First-principles data

bare Mo(110) surface, reacted SiCl2 (split into Si (on Mo) and 2 × Cl (on Mo)), surface coverage 0.89 nm⁻² by r2SCAN on r2SCAN+rVV10 geometries (remark: other products may be lower) => electron work function (EWF) with adsorbate 4.62 eV
Ru(0001) with a quarter monolayer of atomic oxygen adsorbed at hcp hollows in a (2×2) arrangement, reacted Cl2 (split into 2 × Cl (on Ru)), surface coverage 0.99 nm⁻² by r2SCAN on r2SCAN+rVV10 geometries (remark: other products may be lower) => electron work function (EWF) with adsorbate 5.18 eV
clean (110)-oriented RuAl surface, reacted N2O (split into N2 (on Ru) and O (on Al and Ru)), surface coverage 1.00 nm⁻² by r2SCAN on r2SCAN+rVV10 geometries (remark: other products may be lower) => electron work function (EWF) with adsorbate 5.03 eV
bare W(110) surface, reacted NO (split into N (on W) and O (on W)), surface coverage 0.88 nm⁻² by r2SCAN on r2SCAN+rVV10 geometries (remark: other products may be lower) => electron work function (EWF) with adsorbate 4.94 eV